Calculated properties

When Fe4Pd3Ni [I4/mmm] is calculated with EAM (force field), the volume is 13 Å^3/atom.

We ran PET-OMat-S (machine-learned potential) on Ga2Al4As5P [P3m1] and found that its volume is 23 Å^3/atom.